Simulation summary

- MgO (space group Fm-3m), F substituting for O, 1 in 16: PBEsol (remark: doubtful) net spin moment of the cell 0.334 μB, largest spin moment on one atom 0.006 μB
- orthorhombic I1 Sb1 Se1 (space group Pnma, no. 62), tellurium replacing iodine (TeI), 1 in 8: PBE+D3(BJ) calculated widest gap near the Fermi level 0.813 eV, calculated gap between filled and empty levels 0.029 eV; vs experiment: undoped I1 Sb1 Se1 (Pnma): band gap = 1.7 eV
- tetragonal Ag1 Co1 (space group P4/mmm, no. 123): RPBE net magnetic moment 0.89 μB/atom
- (0 1 0) monoclinic C3 Si5 surface (space group Cm, no. 8), 8.0 Å film: PBE+D3(BJ) (remark: doubtful: the cells may differ in a second way, such as a distortion that only some of them made, so their differences needn't come from the stated change) work function 4.55 eV
- trigonal S3 Ta1 Te1 W1 (space group P3m1, no. 156), neutral tungsten self-interstitial (W_i), 24-atom cell, from the pure elements: rev-vdW-DF2 formation energy 0.97 eV
- (0 0 1) monoclinic Al2 O7 Si2 surface (space group C2/c, no. 15), 4.4 Å film: PBE (remark: doubtful: it includes the strain energy of another functional's geometry) surface energy 1.39 J/m2
- (0 1 0) monoclinic Ag1 Br3 Li2 surface (space group C2/m, no. 12), 18.0 Å film: PBE+D3 electron affinity 3.41 eV
- tetragonal Ge4 Ir1 La2 Pd3 (space group P4mm, no. 99): PBE lattice constant a 4.419 Å, lattice constant c 10.07 Å